DFT results

r²SCAN, from the Fermi surface gives U2Al (C2/m) an average plasma frequency of 2.89 eV. r²SCAN, from the Fermi surface gives V4Mo3Al (Im-3m) an average plasma frequency of 4.51 eV. r²SCAN, from the Fermi surface predicts that Co2Al3 (I4/mmm) has an average plasma frequency of 3.71 eV. r²SCAN, from the Fermi surface predicts that Sr2CuAl7 (P-4m2) has an average plasma frequency of 4.14 eV. r²SCAN, from the Fermi surface predicts that Ho2NiIn (P4/mmm) has an average plasma frequency of 4.94 eV. r²SCAN, from the Fermi surface gives CaPd2Al3 (P6/mmm) an average plasma frequency of 5.59 eV. r²SCAN, from the Fermi surface gives Mn3FeAl4 (P4/mmm) an average plasma frequency of 3.59 eV. r²SCAN, from the Fermi surface gives HfFeAl5 (P4/mmm) an average plasma frequency of 3.63 eV. r²SCAN, from the Fermi surface gives HfCrAl6 (P4/mmm) an average plasma frequency of 3.66 eV. r²SCAN, from the Fermi surface gives YCu4Al8 (I4/mmm) an average plasma frequency of 4.41 eV. r²SCAN, from the Fermi surface gives YIrSi (P213) an average plasma frequency of 2.81 eV. r²SCAN, from the Fermi surface predicts that Hf2NiAl3 (P63/mmc) has an average plasma frequency of 3.18 eV. r²SCAN, from the Fermi surface predicts that CaCu5-type YCu5 (P6/mmm) has an average plasma frequency of 5.91 eV. r²SCAN+rVV10, from the Fermi surface gives Sm2BiO2 (I4/mmm) an average plasma frequency of 4.59 eV. r²SCAN, from the Fermi surface gives SrNi2Al9 (P6/mmm) an average plasma frequency of 4.23 eV. r²SCAN, from the Fermi surface predicts that Ti2Ni3Be (P63/mmc) has an average plasma frequency of 3.61 eV. r²SCAN, from the Fermi surface gives Co2ZrAl (Fm-3m) an average plasma frequency of 3.96 eV. r²SCAN, from the Fermi surface gives TiCuSi (Pnma) an average plasma frequency of 2.66 eV. r²SCAN, from the Fermi surface predicts that YFe5Al7 (Imm2) has an average plasma frequency of 3.05 eV. r²SCAN, from the Fermi surface predicts that Lu2Ir3Al (P63/mmc) has an average plasma frequency of 2.88 eV. r²SCAN, from the Fermi surface gives Mn3Co4Al (Im-3m) an average plasma frequency of 4.04 eV. r²SCAN, from the Fermi surface predicts that Ir2Pd (P-3m1) has an average plasma frequency of 7.84 eV. r²SCAN, from the Fermi surface gives Cu (Fm-3m) an average plasma frequency of 9.25 eV. As measured, Cu (Fm-3m) has a plasma energy of 9.3 eV (optical constants). r²SCAN, from the Fermi surface predicts that V2Rh5Ge (Pbam) has an average plasma frequency of 1.80 eV. r²SCAN, from the Fermi surface predicts that NiAl5 (I4/mcm) has an average plasma frequency of 4.47 eV. r²SCAN, from the Fermi surface gives NbGe (P213) an average plasma frequency of 3.96 eV. r²SCAN, from the Fermi surface predicts that rhombohedral Mn5Al8 has an average plasma frequency of 1.61 eV. r²SCAN, from the Fermi surface gives Hf2CuAl3 (R-3m) an average plasma frequency of 3.75 eV. r²SCAN, from the Fermi surface predicts that Mn3Al4 (Immm) has an average plasma frequency of 3.12 eV. r²SCAN, from the Fermi surface gives Mn2Ni (Pnma) an average plasma frequency of 1.62 eV. r²SCAN, from the Fermi surface predicts that Ir3Si (I4/mcm) has an average plasma frequency of 2.56 eV. r²SCAN, from the Fermi surface predicts that ordered RhIn0.2Al0.8 (P4/mmm) has an average plasma frequency of 4.61 eV.